Calculated properties

Compound, Symmetry, System, Theory, Remark, Mean phonon relaxation rate due to defect scattering at 2 THz [ns⁻¹], Mean phonon relaxation rate due to defect scattering at 3 THz [ns⁻¹], Mean phonon relaxation rate due to defect scattering at 4 THz [ns⁻¹], Mean phonon relaxation rate due to defect scattering at 6 THz [ns⁻¹], Mean phonon relaxation rate due to defect scattering at 8 THz [ns⁻¹], Mean phonon relaxation rate due to defect scattering at 12 THz [ns⁻¹]
3C-SiC, F-43m, "Bi substitutional on C, charge +1, no free-carrier scattering, 1e20 defects/cm³", r2SCAN + T-matrix and Boltzmann transport, this method missed its lab check on dopants that give free carriers; the defect's scattering is probably a little low, 9.2, 970, 140, 53, 120, 120